A neutral vacancy on the S sublattice (next to 2 Mo and 1 Re) in a sheet of MoReS4 (36-atom simulation cell, with respect to the elemental phases) was studied in PW91, where its formation energy equals 1.33 eV. Within PET-OMat-S (machine-learned potential), a neutral native Se interstitial in Sn2SeTe (R-3m, no. 166) (28-atom simulation cell, with respect to the elemental phases) is found to have a formation energy of 1.33 eV. A neutral vacancy on the O sublattice (site 2 of 4) in GeSi3O8 (P2/m, no. 10) (48-atom simulation cell, with respect to the elemental phases) was studied in SevenNet-0 (machine-learned potential), where its formation energy equals 4.41 eV. Within DFT-PBEsol, a neutral native Ag interstitial in Ag3IBr2 (P-3m1, no. 164) (24-atom simulation cell, with respect to the elemental phases) (remark: doubtful: it includes the strain energy of another functional's geometry) is found to have a formation energy of 1.00 eV. Within DFT (r2SCAN), a neutral vacancy on the Hf sublattice in hafnium trialuminide (HfAl3) (C2/m, no. 12) (Al-rich limit, 32-atom supercell) is found to have a formation energy of 0.61 eV. Within PET-OMat-S (machine-learned potential), a neutral H interstitial in Mg3B2O6 (Pnnm) (44-atom cell, from the pure elements) is found to have a formation energy of 1.73 eV. Within PET-OMat-S (machine-learned potential), a neutral Sn-on-Te antisite in Sn3Se2Te (P-3m1, no. 164) (24-atom simulation cell, with respect to the elemental phases) is found to have a formation energy of 1.51 eV. A neutral Na vacancy in NaFeN (Cmc21) (under -1% of biaxial strain in the (10-10) plane (on the ordered crystal's own axes), 24-atom cell, from the pure elements) was studied in PET-OMat-S (machine-learned potential), where its formation energy equals 0.38 eV. A neutral vacancy on the Nb sublattice in niobium disulphide (NbS2) (P63/mmc, no. 194) (Nb-rich limit, 24-atom supercell) was studied in rev-vdW-DF2 (remark: doubtful: it includes the strain energy of another functional's geometry), where its formation energy equals 5.53 eV. Within SevenNet-l3i5 (machine-learned potential), a neutral vanadium-on-Mn antisite in VMn (Pm-3m, no. 221) (Mn-rich limit, 32-atom supercell) is found to have a formation energy of 1.08 eV. A neutral N vacancy (site 2 of 6) in InGaAl4N6 (P3m1) (36-atom cell, from the pure elements) was studied in PET-OMat-S (machine-learned potential), where its formation energy equals 4.60 eV. Within DFT (r2SCAN), a neutral native Se interstitial in Rb2Li2SeS (P21/m, no. 11) (24-atom simulation cell, with respect to the elemental phases) is found to have a formation energy of 0.99 eV.